ordered Cd0.8Zn0.2Se0.2S0.8 (#8) (-1.2% [010] uniaxial strain) was studied in PBEsol, where its longest distance from Se to its first shell of neighbours equals 2.613 Å and its mean transverse strain equals 0.409 %.